Simulation summary

| formula | method | remark | thermodynamic threshold energy at 0 K [eV] |
|---|---|---|---|
| the gas-phase dissociative electron attachment e⁻ + ZrEtCl2 → ZrEtCl + Cl⁻ | CCSD(T)//ωB97X-D3(BJ) | not checked against measurements; a ground state's spin is unsure | 1.88 |